RPBE run on Mg/Cu(110) (single adatom) (remark: the same calculation in r2SCAN+rVV10 missed its lab check on metal adatoms) finished: ΔE_ads from the free atom (negative = exothermic) = -1.570 eV
DFT-PBEsol run on Pd/Ru(10-10) (single adatom) (remark: the same calculation in r2SCAN+rVV10 missed its lab check on metal adatoms) finished: ΔE_ads from the free atom (negative = exothermic) = -4.705 eV
r2SCAN+rVV10 run on lone tantalum adatom on monolayer MoTe2 (remark: this method missed its lab check on metal adatoms; the adatom is metastable, as it's lower once it enters or rearranges the surface; the program warned about an electronic state) finished: ΔE_ads from the free atom (negative = exothermic) = -2.439 eV
RPBE run on Si/Pt(100) (single adatom) (remark: not checked against measurements) finished: ΔE_ads from the free atom (negative = exothermic) = -6.825 eV
r2SCAN+rVV10 run on F/Mo(211) (single adatom) (remark: not checked against measurements; the slab's magnetism may be an artefact) finished: ΔE_ads from the free atom (negative = exothermic) = -5.812 eV
r2SCAN+rVV10 run on Fe/Rh(110) (single adatom) (remark: this method missed its lab check on metal adatoms; the slab's magnetism may be an artefact) finished: ΔE_ads from the free atom (negative = exothermic) = -4.951 eV
DFT-PBEsol run on single Sb adatom on 4H-SiC(0001), with one H on each top Si atom (remark: not checked against measurements; it has partly or wholly broken a bond of the surface) finished: ΔE_ads from the free atom (negative = exothermic) = -1.357 eV
r2SCAN+rVV10 run on single Si atom adsorbed on TiN(111) with a complete F overlayer at the bulk-continuation N sites (remark: not checked against measurements; the adatom is metastable, as it's lower once it enters or rearranges the surface; functionals disagree on its spin; an idealized termination) finished: ΔE_ads from the free atom (negative = exothermic) = -1.676 eV